GGA-PBE run on tetragonal BaO3Ti finished: direction-averaged hole mass mh (harmonic mean) = 1.221 m_e
PW91 run on indium gallium nitride InGa2N3 [P3m1], +4.5% shear strain between [11-20] and [0001] (remark: doubtful: the differences between the cells may be largely numerical noise or rounding) finished: electron effective mass m* = 0.09 m_e
SevenNet-0 (machine-learned potential) run on Hf2S7SeSn2 [Cm], -1% biaxial strain in the (001) plane finished: V/N = 23.8 Å³ per atom
GGA-PBE run on Li2WO4 [Fd-3m] finished: E_f = -2.23 eV/atom [experiment: Li2WO4 (trigonal, R-3): formation enthalpy = -2.375 eV/atom]
HSEsol run on AlAsInSb [Pmm2] finished: computed minimum direct band gap = 0.803 eV
PW91 run on Li6NBr3 [I4/m], -4.5% uniaxial strain along [100] finished: computed band-gap energy = 2.24 eV
GGA-PBEsol run on potassium scandium zirconium oxide KScZr2O6 [Amm2], at 16 GPa finished: cell parameter a = 8.026 angstrom, cell parameter along the b axis = 5.541 angstrom, unit-cell edge length c = 5.676 angstrom, volumetric mass density = 4.769 g/cc, mean NN distance = 2.048 angstrom, shortest K–neighbor distance in the first coordination shell = 2.755 angstrom
PBE+D3(BJ) run on tin zinc oxide SnZnO2 [P4mm], at 1.5 GPa finished: cell parameter a = 3.855 angstrom, unit-cell edge length c = 4.236 angstrom, volumetric mass density = 5.699 g/cc, mean NN distance = 2.065 angstrom, shortest Sn–neighbor distance in the first coordination shell = 2.219 angstrom, d_max from Sn to its first coordination shell = 2.219 angstrom
TPSS run on CHf4N3 [Cmmm], +3% biaxial strain in the (100) plane finished: density of states within about 0.2 eV of the Fermi energy = 0.269 states/eV per atom
r2SCAN meta-GGA run on lead zirconium hafnium oxide Pb2ZrHfO6 [Pmm2] finished: cell parameter a = 4.124 angstrom, cell parameter along the b axis = 8.253 angstrom, unit-cell edge length c = 4.227 angstrom, volumetric mass density = 9.004 g/cc, mean NN distance = 2.135 angstrom, shortest Zr–neighbor distance in the first coordination shell = 1.979 angstrom
PET-OMat-S (machine-learned potential) run on ZrVN2 [P-6m2] finished: elastic stiffness constant C44 = 75.67 GPa, polycrystalline Poisson's ratio ν (Hill average) = 0.302, vL (polycrystal) = 7.660 km s⁻¹, speed of sound (shear waves, polycrystal) = 4.076 km s⁻¹, θD from elastic constants = 623.0 K
GGA-PBE run on HfZr2TiO8 [P-4m2], at 16 GPa finished: computed minimum direct band gap = 2.446 eV
LAK run on zirconium selenide ZrSe2, 2D sheet finished: IP = 6.16 eV
revTPSS run on lead titanium oxide PbTiO3 [Pm-3m], on the lattice of PbZrO3 (remark: doubtful) finished: direction-averaged hole mass mh (harmonic mean) = 1.697 m_e
r2SCAN meta-GGA run on K3Sb [P63/mmc], at 4.5 GPa finished: ΔV/V = -19.43 %
BLYP run on cesium lanthanum zirconium oxide CsLaZr2O6 [Amm2], -1% uniaxial strain along [010] finished: computed band-gap energy = 3.17 eV